Crystal  Symmetry  Functional  Result
Ga1 Si3 Sr2  Fmmm, orthorhombic  DFT-r2SCAN  interband imaginary permittivity ε″ at 0.5 eV 28; interband imaginary permittivity ε″ at 0.75 eV 30; interband imaginary permittivity ε″ at 1 eV 35; interband imaginary permittivity ε″ at 1.25 eV 14; interband imaginary permittivity ε″ at 1.5 eV 7.3; interband imaginary permittivity ε″ at 2 eV 3.9
Ir3 Pt1 Zr4  Pm, monoclinic  DFT-r2SCAN  distance between the nearest zirconium and iridium atoms 2.63 Å; distance between the nearest zirconium and platinum atoms 2.72 Å
Ag7 Zn3  C2/m, monoclinic  DFT-r2SCAN  spectral reflectance R(λ) at 450 nm 66 %; spectral reflectance R(λ) at 550 nm 79 %; spectral reflectance R(λ) at 633 nm 90 %; spectral reflectance R(λ) at 650 nm 91 %
LiTl2SnBr5  Cmc21  r2SCAN+rVV10  EFG tensor eigenvalue V_zz for Li 0.059 ×10²¹ V/m²; η of the EFG at Li 0.41; Li NQCC (absolute value) 0.057 MHz; highest nuclear quadrupole resonance frequency of lithium 0.029 MHz; EFG tensor eigenvalue V_zz for Sn -6.81 ×10²¹ V/m²; η of the EFG at Sn 0.34